Computed values

When BaCa2NP (space group #123) (at a pressure of 3 GPa) is calculated with HSE12s, the calculated smallest direct gap is 0.472 eV.
When the magnesium cadmium telluride MgCd2Te3 (space group #8) (in the MgZn2Te3 lattice) is calculated with HSE06 hybrid DFT, the calculated smallest direct gap is 2.670 eV.